DFT results

crystal	space group	method	ΔHf [eV per atom]
Li11MgFe12Se12S12	C2	r2SCAN+rVV10	-0.85